First-principles data

Within DFT (LDA), Re2NbZr (#123) (shear strain of +3.38% between the [100] and [001] directions) is found to have a lowest q = 0 optical phonon frequency ν_opt (minus sign if imaginary) of 128.2 cm⁻¹. Hf3Si2 (P4/mbm) (-3% biaxial strain in the (110) plane) was studied in DFT-r2SCAN, where its cell volume per atom equals 17.2 Å³/atom.